First-principles data

wurtzite ZnS (P63mc), +0.8% uniaxial strain along [11-20] | Stillinger-Weber (force field) | minimum optical phonon frequency ω_min at the Γ point (imaginary modes negative): 85.01 cm-1
Zn2SeTe (P3m1) | DFT (PBEsol) | minimum optical phonon frequency ω_min at the Γ point (imaginary modes negative): 41.38 cm-1